Computed values

compound & case & theory & remark & scattering potential of the dopant for valence band holes (product of cell volume and r.m.s. matrix element, wave vector change 0.45 Å⁻¹, 0.17 eV from the band edge) [eV Å³] \\
\hline
heavily doped InAs (F-43m) with 1.56% substitution of As by Si ([Si] = 2.8×10²⁰ cm⁻³) & periodically repeated neutral impurity, at the pure host's r2SCAN+rVV10 lattice constants, SOC not included & LAK on r²SCAN geometries & not checked against measurements & 65 \\